| compound | space group | system | theory | remark | result |
|---|---|---|---|---|---|
| amorphous Ga-Zn oxide (Ga:Zn = 1:2) | - | O atom (neighbours Zn at 1.91 Å (which has 4 O), Zn at 1.96 Å (3 O), Zn at 2.00 Å (4 O), Zn at 2.14 Å (4 O); 2.91 Å from the defect) at an O vacancy (charge +2; the missing O was bonded to 3 Zn; nearest metals Zn at 1.8 Å, Zn at 1.9 Å, Ga at 3.0 Å, Ga at 3.1 Å and Ga at 3.2 Å) | LAK ΔSCF on r2SCAN geometries | not checked against measurements; a learned potential made the glass; includes a lasting rearrangement of the glass; without the cell's charged background, about 0.2 eV higher per unit of positive charge | O 1s core-level shift (CLS) from the mean O binding energy in the pristine film 0.09 eV |
| aqueous-phase scission of the zirconium–oxygen bond in Zr(OH)3-OZr(OH)3 (a molecular model for ZrO2) by the OH⁻ ion | - | 3 extra explicit H2O, [etchant] = 1 M, hydrolysis pathway | PBE0-D3(BJ)/SMD//B3LYP-D4 | this method missed its lab check; includes the metal's uptake of water; the metal may hold too few waters; forms with a further bridge, which can be much lower, were left out | ΔGRC relative to isolated reactants (T = 25 °C) -83.9 kJ/mol; ΔGTS relative to the free reactants for Zr–O bond scission at 25 °C -43.0 kJ/mol |
| α-quartz SiO2(0001) with 9.7 geminal silanols per nm² | - | gain peak (mostly the symmetric C-H stretch of CH3 bonded to Si) in the infrared difference spectrum (after less before, reacting groups only, field normal to the surface, 20 cm-1 line width) of the step O-H* + SiMe3(NMe2) → O-SiMe3* + HNMe2, 1.4 nm² cell | r2SCAN+rVV10 | such values missed their lab check in r2SCAN+rVV10; the product may have lower forms | harmonic normal-mode frequency 3017 1/cm |
| non-crystalline Ga-Zn oxide of metal composition Ga:Zn = 5:1 | - | O atom (bonded to 3 Ga at 1.83 to 1.88 Å), defect-free quenched configuration #7 | HSE06 on r2SCAN geometries | such values missed their lab check; a learned potential made the glass | ¹⁷O quadrupole coupling constant (C_Q) 5.98 MHz |
| hydroxylated ZrO2(-111) of the monoclinic phase, with 4.5 bridging OH groups per nm² | - | reaction O-H* + AlMe2(OiPr) → O-AlMe(OiPr)* + CH4 (first ligand exchange), simulation box cross-sectional area: 1.33 nm2 | rev-vdW-DF2//r2SCAN+rVV10 | not checked against measurements | reaction energy with reactants and products at infinite separation -3.69 eV; ΔE_rxn (separated reactants → separated products, best site found) -3.77 eV; energy of the adsorbed products relative to the separated reactants, prior to desorption -3.81 eV; desorption energy of the gas-phase product 0.11 eV |
| Ta2AlC | #194 | yttrium diffusion by exchange with a vacancy, from substitutional Y on the Al sublattice plus an Al vacancy, the most stable pair having Y on an Ta site | PBEsol on r2SCAN geometries | not checked against measurements; an upper bound; activation energies built on it missed their lab check | Em in the (001) plane 1.05 eV; E_saddle,max (solute hops) − E_min (solute–vacancy pair) 0.79 eV |
| amorphous phase of In-Ga-Zn-O with 2:3:1 cation stoichiometry | - | O atom (bonded to 1 In and 2 Ga; 3.20 Å from the defect) at an O vacancy (charge 0; the missing O was bonded to 1 In and 2 Ga; nearest metals Ga at 1.6 Å, Ga at 1.6 Å, In at 2.3 Å, Ga at 3.5 Å and Ga at 3.8 Å) | HSE06 on r2SCAN geometries | such values missed their lab check; a learned potential made the glass | ¹⁷O quadrupole coupling constant (C_Q) 6.44 MHz |
| the reaction Al(C2H5)3* + CuI* → Al(C2H5)3I* + Cu* on Al/Cu-terminated θ-CuAl2(101) | - | - | optB88-vdW//rev-vdW-DF2 | this method puts whole depositions too far uphill | ΔrE for separately adsorbed species 0.23 eV |
| vanadium on Ti's site in free-standing monolayer TiS3 | - | - | HSE | such values missed their lab check | (0/−) level relative to the valence band maximum 1.20 eV; (0/−) level's depth below the conduction band minimum -0.11 eV; defect level ε(0/-1) with respect to the vacuum level -4.56 eV |
| Cl occupying the oxygen site in a-InGaZnO4 | - | site average | HSE06 (relaxed in HSE06) | a learned potential made the glass; not checked against measurements; some of the neutral vacancies are shallow in r2SCAN, and may ionise in a larger cell | Fermi level, counted upwards from the conduction band minimum, at which the ion takes two electrons and parts into a neutral O vacancy and a distant ion (charge +1) 0.39 eV |
| adsorbed XeF2 on a bare β-Ga2O3 (010) surface | - | intact molecule, surface coverage 0.73 nm^-2 | r2SCAN+rVV10 | the surface is metastable, as it has a lower form; at best metastable, as a reacted form is lower in r2SCAN+rVV10 | adsorbate net charge from Bader analysis 0.02 e; vacuum level shift ΔE_vac due to adsorption -0.54 eV |
| F- and NH-containing amorphous Si3N4 after atomic rearrangement | - | one impact of a neutral 50 eV Ar atom, incident at 55° from the normal, on a line that passes 0.90 Å from H 0.7 Å above the top and 0.89 Å from N at the top, slab at 0 K, at the moment of the greatest force on the projectile | r2SCAN molecular dynamics | one trajectory, not a mean; a learned potential made the glass | force on the incident particle 30.5 eV/Å; separation between the projectile and its nearest N neighbour 1.61 angstrom; vertical distance of the projectile below the host's top atom (negative above it) -0.13 angstrom; instantaneous projectile kinetic energy 30.42 eV |
| second intermediate formed when H3PO4 with H3O⁺ cleaves the Si–N bond of the silicon nitride cluster model Si(NHSiH3)(OH)2–NHSiH3 in water | - | 3 further explicit waters, etchant at 1 mol/L, its parts already together, associative path; at this point: adduct | B3LYP-D4/C-PCM | - | silicon–nitrogen separation along the bond to the leaving group 2.010 angstrom |
| Al3Ir | #194 | iridium vacancy complexed with a nitrogen interstitial defect | LAK + defect scattering theory | not checked against measurements; the lattice has imaginary phonons in one or more functionals; a host atom left its site as it relaxed; may depend on the cell's size | Tr(Δρ0)/(3c) (c → 0) 87.5 μΩ cm per at.% |
| t-phase HfO2 (P42/nmc) with 12.5% Y (cation-site basis) and 3.12% compensating O vacancies (O-site basis) | - | epitaxially strained to the (111) plane of the polar phase at -2% biaxial strain, in its own lowest-energy orientation, single Hf28Y4O62 SQS | GGA-PBEsol | not checked against measurements; the tetragonal cell is distorted, and is tetragonal only on average | calculated energy gap (counting any defect levels) 4.30 eV |
| ZnF2(s) | P42/mnm | etch reaction ZnF2(s) + 2 NMe3(g) → ZnF2(NMe3)2(g) | rev-vdW-DF2//r2SCAN+rVV10 | only r2SCAN+rVV10 has a lab check's verdict | overall reaction energy, normalised to the number of atoms removed 0.32 eV |
| ordered Hf0.5Zr0.5O2 | #7 | titanium at the hafnium position complexed with nitrogen at the oxygen position, ordered alloy, lowest-energy configuration for each charge state | DD-r2SCAN | not checked against measurements | ΔV_rel (q = -1, EF = EV) -1.2 Å^3; relaxation volume for q = -1, EF at the CBM -3.4 Å^3; dE_f/dε_∥ ((001) biaxial strain, tension positive, charge state -1, EF = E_VBM) 42 meV/%; rate of change of formation energy with axial tensile strain, stress applied along [100] only, charge -1, electron chemical potential at the valence band maximum 24 meV/% |
| the reaction Ru(cymene)(tmm)* + O* → Ru(cyclo[C(C(CH3)2)CHCHC(CH3)CHCH])(tmm)* + OH* on Ru(0001) precovered with 7.5 O per nm² | - | 1.59 nm² cell, cymene: p-cymene, tmm: trimethylenemethane | harmonic transition-state theory on RPBE//rev-vdW-DF2 | may be too fast, as any rise to the separated fragments isn't counted | log10 k_fwd (s⁻¹ per site, unit coverages) at 200 °C 6.3; log10 k_fwd (s⁻¹ per site, unit coverages) at 300 °C 7.6; log10 k_fwd (s⁻¹ per site, unit coverages) at 400 °C 8.5 |
| amorphous In2O3 | - | In atom (neighbours O at 2.11, 2.11, 2.12, 2.18 and 2.19 Å; nearest metal In at 3.24 Å; 2.35 Å from the defect) at an O vacancy (charge +2; the missing O was bonded to 3 In; nearest metals In at 2.2 Å, In at 2.3 Å, In at 2.4 Å, In at 3.1 Å and In at 3.2 Å) | r²SCAN | such values missed their lab check, which had only other elements; a learned potential made the glass | quadrupole coupling constant C_Q of ¹¹⁵In 211 MHz; electric field gradient asymmetry parameter 0.59 |
| lone Au adatom at a square-microfaceted A step on Zn(0001) | - | - | transition-state theory on r2SCAN+rVV10 | this method missed its lab check on barriers; only a scale, as the barrier is under 3 kT | single-path rate of adatom descent at the step via the hopping mechanism at 25 °C 4e+11 s⁻¹; single-path rate of adatom descent at the step via the hopping mechanism at 100 °C 5e+11 s⁻¹; single-path rate of adatom descent at the step via the hopping mechanism at 250 °C 6.3e+11 s⁻¹; single-path rate of adatom descent at the step via the hopping mechanism at 400 °C 7.3e+11 s⁻¹ |
| Br-exchanged hydroxylated monoclinic HfO2(-111) slab with 2.3 terminal and 2.3 bridging OH nm⁻² and 0.8 Br nm⁻² in place of OH | - | recoil ejection of Hf from the surface, kick along the outward normal to the Hf atom, which has 6 Hf-O and 1 Hf-Br bonds to the surface and lies 2.12 Å below the highest atom, 1.31 nm² cell at 0 K, one trajectory after a recoil of 22.12 eV, the departing fragment being the kicked atoms with any ligands that hung on them, less any that have broken away | r2SCAN molecular dynamics | - | E⊥ of the departing fragment at 11.8 fs 19.93 eV; E⊥ of the departing fragment at 22.3 fs 16.63 eV; E⊥ of the departing fragment at 34.3 fs 12.97 eV; E⊥ of the departing fragment at 49.3 fs 8.93 eV; E⊥ of the departing fragment at 67.3 fs 4.98 eV; E⊥ of the departing fragment at 94.3 fs 1.93 eV |
| monoclinic HfO2:(N,H) (P21/c, N on 1.56% and H on 1.56% of anion sites) | - | Hf32O62NH periodic cell, no epitaxial constraint, relaxed lattice | r2SCAN+rVV10 | - | Z*(Hf), mean 5.12 e; Z*(O), mean -2.58 e; Z*(H), mean -0.91 e; Z*(N), mean -3.19 e |
| Cl elimination from adsorbed RuCl2(CO)3 to adsorbed RuCl(CO)3 on Al-terminated RuAl(100) already carrying 3.7 Cl/nm² | - | slab area 1.07 × 10⁻¹⁴ cm² per cell | r2SCAN+rVV10//rev-vdW-DF2 | the same calculation in rev-vdW-DF2 missed its lab check on clean surfaces' barriers; the barrier may be too high, as the path starts above the reactants' lowest state; the search may have missed a lower arrangement of the layer | intrinsic activation energy of the surface step, from the adsorbed reactant 0.99 eV; ETS − E(gas-phase reactant) -3.34 eV |
| amorphous phase of In-Ga-Zn-O with 3:2:1 cation stoichiometry | - | Zn atom (bonded to 3 O and 1 H; to 4 O without the defect; 1.69 Å from the defect) at interstitial H (charge -1; as H on metal; nearest metals Ga at 1.7 Å, Zn at 1.7 Å, Ga at 2.4 Å, In at 2.9 Å and In at 2.9 Å) | r²SCAN | such values missed their lab check; a learned potential made the glass; usually not the lowest form at this charge; the sign means little, as η is near 1 | electric quadrupole interaction constant C_Q(⁶⁷Zn) 31.5 MHz; electric field gradient asymmetry parameter 0.92 |